Task: estimate the HSE06 result for antisite Se on the As sublattice in Ba$_{2}$AsSe$_{3}$Br [#62].
Answer: ε(+1/-1) − E$_{v}$ 1.34 eV, E$_{c}$ − ε(+1/-1) 1.25 eV, ε(-1/-3) − E$_{v}$ 2.11 eV and E$_{c}$ − ε(-1/-3) 0.48 eV

Task: estimate the r2SCAN with HSE06 band edges result for antisite Sn on the Ba sublattice in cubic barium tin oxide [#221] (remark: further charges may be stable).
Answer: ε(+2/0) − E$_{v}$ 1.49 eV and E$_{c}$ − ε(+2/0) 1.02 eV

Task: estimate the r2SCAN result for Al on Ga's site next to Ti on Ga's site in β-Ga2O3 [C2/m].
Answer: ε(+1/0) − E$_{v}$ 2.97 eV

Q: What does PBE0 give for a S substitutional on O next to a Sn substitutional on Hf in baddeleyite-type hafnia (remark: S_O–Sn_Hf(+8) has rearranged away from the named sites; the host may rearrange around S_O–Sn_Hf(+8); S_O–Sn_Hf(+8) may not be converged; the host may rearrange around S_O–Sn_Hf(+6); S_O–Sn_Hf(+6) may not be converged; a level of S_O–Sn_Hf may be missing)?
A: The ε(+8/+6) − E$_{v}$ is 0.65 eV.